Calculated properties

magnesium phosphide [P3̄m1, no. 164], under biaxial strain of +1% in the (0001) plane, other dimensions fixed | PBE (remark: doubtful: the cell isn't fully relaxed) | E_strained − E_unstrained 1.933 meV atom⁻¹ | mean biaxial stress (tension positive) 1.300 GPa
TlBiS2 [R-3m], -1.2% uniaxial strain along [11-20] | PET-OMat-S (machine-learned potential) | E_strained − E_unstrained 0.623 meV atom⁻¹ | tension-positive uniaxial stress -0.604 GPa
ordered Zr₀.₅Ti₀.₅O₂ [I4̄m2, no. 119], biaxially strained by -0.8% in the (001) plane | PBE | E_strained − E_unstrained 1.373 meV atom⁻¹ | mean biaxial stress (tension positive) -1.960 GPa
HfSeTe, sheet, +0.75% biaxial strain in its plane | MACE-MPA-0 (machine-learned potential) | E_strained − E_unstrained 0.949 meV atom⁻¹ | mean normal membrane stress (tension positive) 0.453 N/m
V₃Nb₂HfN₆ [P3m1, no. 156], uniaxial [112̄0] strain of +2%, laterally clamped | SevenNet-0 (machine-learned potential) | E_strained − E_unstrained -8.924 meV atom⁻¹ | tension-positive uniaxial stress 2.644 GPa
rhombohedral BaTiO3 [R3m], +3% biaxial strain in the (0001) plane | PET-MAD-S 1.6+D3(BJ) (machine-learned potential) | E_strained − E_unstrained 20.55 meV atom⁻¹ | mean biaxial stress (tension positive) 7.942 GPa
cobalt ferrite [Fd3̄m, no. 227], biaxially strained by +0.5% in the (001) plane | rigid-ion Morse (force field) | E_strained − E_unstrained 0.339 meV atom⁻¹ | mean biaxial stress (tension positive) 1.041 GPa
cubic perovskite lanthanum aluminate, biaxially strained by +2% in the (111) plane | PBE+D4 | E_strained − E_unstrained 11.51 meV atom⁻¹ | mean biaxial stress (tension positive) 8.524 GPa
ordered W₅Ge₀.₅Si₂.₅ [Fmm2, no. 42], uniaxial [010] strain of +3.6%, laterally clamped | PET-MAD-S 1.6 (machine-learned potential) | E_strained − E_unstrained 22.36 meV atom⁻¹ | tension-positive uniaxial stress 13.32 GPa
Ti₂BiLiO₆ [R3, no. 146], under biaxial strain of +3% in the (0001) plane, other dimensions fixed | PET-OMAD-S (machine-learned potential) | E_strained − E_unstrained 17.49 meV atom⁻¹ | mean biaxial stress (tension positive) 7.714 GPa
NiAs-type MoN [P63/mmc], +0.75% biaxial strain in the (10-10) plane | SevenNet-l3i5 (machine-learned potential) | E_strained − E_unstrained 2.104 meV atom⁻¹ | mean biaxial stress (tension positive) 4.411 GPa
ordered Ga₀.₅Al₀.₅P [P4̄m2, no. 115], biaxially strained by +0.5% in the (001) plane | SevenNet-l3i5 (machine-learned potential) | E_strained − E_unstrained 0.347 meV atom⁻¹ | mean biaxial stress (tension positive) 0.531 GPa
TaNO [C2/m, no. 12], uniaxial [010] strain of +2.25%, laterally clamped | PBEsol | E_strained − E_unstrained 8.178 meV atom⁻¹ | tension-positive uniaxial stress 8.873 GPa
Fe5Co2Ni3 [P2/m], -2% uniaxial strain along [010] | PET-OMat-S (machine-learned potential) | E_strained − E_unstrained 2.164 meV atom⁻¹ | tension-positive uniaxial stress -3.466 GPa
NiSrBaAsO₆ [F4̄3m, no. 216], [001] axis strained uniaxially by +1% | PBEsol | E_strained − E_unstrained 0.621 meV atom⁻¹ | tension-positive uniaxial stress 1.821 GPa
La₂NCl₃ [Ibam, no. 72], biaxially strained by -0.5% in the (001) plane | PBE | E_strained − E_unstrained 0.354 meV atom⁻¹ | mean biaxial stress (tension positive) -0.447 GPa
BiTaSc₂N₄ [P6̄m2, no. 187], [11̄00] axis strained uniaxially by +3% | PET-OMAD-S (machine-learned potential) | E_strained − E_unstrained 10.92 meV atom⁻¹ | tension-positive uniaxial stress 9.443 GPa
Ti₅HfN₆ [C2/m, no. 12], [100] axis strained uniaxially by -1.6% | MACE-MPA-0 (machine-learned potential) | E_strained − E_unstrained 3.214 meV atom⁻¹ | tension-positive uniaxial stress -6.511 GPa
GeBi₂Te₄, ultrathin sheet, uniaxial ΔL/L0 = -0.8% along the in-plane direction orthogonal to a shortest lattice vector | PET-MAD-S 1.6 (machine-learned potential) | E_strained − E_unstrained 0.326 meV atom⁻¹ | uniaxial stress as force per unit width (positive for tension) -0.548 N/m
CuScTe₂ [P3m1, no. 156], uniaxial [112̄0] strain of +2%, laterally clamped | PBE | E_strained − E_unstrained 2.747 meV atom⁻¹ | tension-positive uniaxial stress 1.730 GPa
Al₂NP [P3m1, no. 156], biaxially strained by -0.75% in the (0001) plane | SevenNet-l3i5 (machine-learned potential) | E_strained − E_unstrained 1.077 meV atom⁻¹ | mean biaxial stress (tension positive) -1.591 GPa
Ga2PAs [Pmn21], +1% biaxial strain in the (001) plane | GFN1-xTB (tight binding) | E_strained − E_unstrained 1.270 meV atom⁻¹ | mean biaxial stress (tension positive) 0.885 GPa
ordered Sn₀.₂₅Si₀.₇₅O₂ [C2, no. 5], biaxially strained by -1.5% in the (001) plane | PBEsol | E_strained − E_unstrained 1.215 meV atom⁻¹ | mean biaxial stress (tension positive) -0.467 GPa
Mg₂CaSb₂ [P3̄m1, no. 164], [112̄0] axis strained uniaxially by +1% | PET-OMAD-S+D3(BJ) (machine-learned potential) | E_strained − E_unstrained 0.570 meV atom⁻¹ | tension-positive uniaxial stress 0.702 GPa
TiSnBa₂O₆ [P4/mmm, no. 123], biaxially strained by +1% in the (110) plane | rigid-ion Morse (force field) | E_strained − E_unstrained 2.688 meV atom⁻¹ | mean biaxial stress (tension positive) 3.154 GPa
Zn₅CdO₆ [Pmm2, no. 25], biaxially strained by +2.4% in the (001) plane | PBE | E_strained − E_unstrained 3.876 meV atom⁻¹ | mean biaxial stress (tension positive) 1.959 GPa
ordered Mg₀.₇₅Cd₀.₁₂₅Zn₀.₁₂₅O [P4/mmm, no. 123], biaxially strained by +1.5% in the (001) plane | PET-MAD-S 1.6 (machine-learned potential) | E_strained − E_unstrained 4.012 meV atom⁻¹ | mean biaxial stress (tension positive) 4.129 GPa
Pb₆OTe₅ [C2/m, no. 12], biaxially strained by -1.2% in the (001) plane | PET-OMat-S (machine-learned potential) | E_strained − E_unstrained 1.199 meV atom⁻¹ | mean biaxial stress (tension positive) -0.479 GPa
ordered InTe₀.₂₅Se₀.₂₅S₀.₅ [R3m, no. 160], applied [11̄00]–[0001] shear of +3.38% | PBE+D3(BJ) | E_strained − E_unstrained 1.039 meV atom⁻¹ | τ 0.323 GPa
ordered Hf₀.₅Zr₀.₅Se₂ [C2/m, no. 12], [100] axis strained uniaxially by -1% | PBE+D3(BJ) | E_strained − E_unstrained 0.344 meV atom⁻¹ | tension-positive uniaxial stress -0.426 GPa
Nb7Ni6 [R-3m], +2% biaxial strain in the (0001) plane | CHGNet 0.3.0 (machine-learned potential) | E_strained − E_unstrained 5.469 meV atom⁻¹ | mean biaxial stress (tension positive) 3.298 GPa
Nd2V2O7 [Fd-3m], +3% biaxial strain in the (001) plane, other dimensions held | PET-OMat-S (machine-learned potential) | E_strained − E_unstrained 26.79 meV atom⁻¹ | mean biaxial stress (tension positive) 10.70 GPa